Calculations on p-type conduction in SnBa$_{2}$SbAs in P2$_{1}$/m with r²SCAN with spin–orbit coupling (remark: The undoped crystal's own electrons and holes change the coefficient by 10 μV/K or more up to 10¹⁹ per cm³ at 300 K, up to 10²⁰ at 600 K and up to 10²⁰ at 900 K, and the second set's often at heavier doping and lower temperature too. Those values, of which some even have their sign reversed, hang on the gap, and on giving electrons and holes the same relaxation time. r2SCAN usually makes a gap too narrow. HSE06 gives these bands a gap of 0.28 eV) yield a thermoelectric power at 900 K and a carrier density of 1e+18 cm⁻³ of -102 μV K⁻¹, a thermoelectric power at 900 K and a carrier density of 1e+19 cm⁻³ of -76 μV K⁻¹, a thermoelectric power at 900 K and a carrier density of 1e+20 cm⁻³ of 119 μV K⁻¹ and a thermoelectric power at 900 K and a carrier density of 1e+21 cm⁻³ of 49 μV K⁻¹. Calculations on holes in Ag3Hg2In3Te8 in P-4 with r²SCAN with spin–orbit coupling (remark: The undoped crystal's own electrons and holes change the coefficient by 10 μV/K or more up to 10¹⁸ per cm³ at 300 K, up to 10¹⁹ at 600 K and up to 10¹⁹ at 900 K, and the second set's often at heavier doping and lower temperature too. Those values, of which some even have their sign reversed, hang on the gap, and on giving electrons and holes the same relaxation time. r2SCAN usually makes a gap too narrow. HSE06 gives these bands a gap of 0.48 eV) yield a thermoelectric power at 900 K and a carrier density of 1e+18 cm⁻³ of -75 μV K⁻¹, a thermoelectric power at 900 K and a carrier density of 1e+19 cm⁻³ of 77 μV K⁻¹, a thermoelectric power at 900 K and a carrier density of 1e+20 cm⁻³ of 206 μV K⁻¹ and a thermoelectric power at 900 K and a carrier density of 1e+21 cm⁻³ of 80 μV K⁻¹. With r²SCAN with spin–orbit coupling, we obtain for p-type conduction in SrTeO$_{4}$ (strontium tellurate) in Pbcn a thermoelectric power at 900 K and a carrier density of 1e+18 cm⁻³ of 841 μV K⁻¹, a thermoelectric power at 900 K and a carrier density of 1e+19 cm⁻³ of 643 μV K⁻¹, a thermoelectric power at 900 K and a carrier density of 1e+20 cm⁻³ of 444 μV K⁻¹ and a thermoelectric power at 900 K and a carrier density of 1e+21 cm⁻³ of 246 μV K⁻¹. Calculations on mobile electrons in GaIrRuTi in F$\bar{4}$3m with HSE06 with spin–orbit coupling yield a thermoelectric power at 900 K and a carrier density of 1e+18 cm⁻³ of 114 μV K⁻¹, a thermoelectric power at 900 K and a carrier density of 1e+19 cm⁻³ of -82 μV K⁻¹, a thermoelectric power at 900 K and a carrier density of 1e+20 cm⁻³ of -377 μV K⁻¹ and a thermoelectric power at 900 K and a carrier density of 1e+21 cm⁻³ of -202 μV K⁻¹. With r²SCAN with spin–orbit coupling, we obtain for p-type conduction in ZrS$_{2}$ (zirconium disulfide) in P6$_{3}$mc (remark: The undoped crystal's own electrons and holes change the coefficient by 10 μV/K or more up to 10¹⁸ per cm³ at 900 K, and the second set's often at heavier doping and lower temperature too. Those values hang on the gap, and on giving electrons and holes the same relaxation time. r2SCAN usually makes a gap too narrow. HSE06 gives these bands a gap of 1.77 eV) a thermoelectric power at 900 K and a carrier density of 1e+18 cm⁻³ of 661 μV K⁻¹, a thermoelectric power at 900 K and a carrier density of 1e+19 cm⁻³ of 515 μV K⁻¹, a thermoelectric power at 900 K and a carrier density of 1e+20 cm⁻³ of 318 μV K⁻¹ and a thermoelectric power at 900 K and a carrier density of 1e+21 cm⁻³ of 142 μV K⁻¹. Calculations on mobile electrons in Sn$_{2}$CdMgP$_{4}$ in I$\bar{4}$ with HSE06 with spin–orbit coupling yield a thermoelectric power at 900 K and a carrier density of 1e+18 cm⁻³ of -402 μV K⁻¹, a thermoelectric power at 900 K and a carrier density of 1e+19 cm⁻³ of -220 μV K⁻¹ and a thermoelectric power at 900 K and a carrier density of 1e+20 cm⁻³ of -138 μV K⁻¹. Calculations on mobile electrons in NbLi$_{5}$O$_{5}$ in C2/m with HSE06 with spin–orbit coupling yield a thermoelectric power at 900 K and a carrier density of 1e+18 cm⁻³ of -777 μV K⁻¹, a thermoelectric power at 900 K and a carrier density of 1e+19 cm⁻³ of -579 μV K⁻¹, a thermoelectric power at 900 K and a carrier density of 1e+20 cm⁻³ of -382 μV K⁻¹ and a thermoelectric power at 900 K and a carrier density of 1e+21 cm⁻³ of -194 μV K⁻¹. With r²SCAN with spin–orbit coupling, we obtain for electrons in Ta2O5 in Pmma a thermoelectric power at 900 K and a carrier density of 1e+18 cm⁻³ of -644 μV K⁻¹, a thermoelectric power at 900 K and a carrier density of 1e+19 cm⁻³ of -447 μV K⁻¹, a thermoelectric power at 900 K and a carrier density of 1e+20 cm⁻³ of -258 μV K⁻¹ and a thermoelectric power at 900 K and a carrier density of 1e+21 cm⁻³ of -116 μV K⁻¹.